DFT results

Y2PtGa2 in C2/m
functional: r2SCAN meta-GGA
states at the Fermi level: 0.43 per eV per atom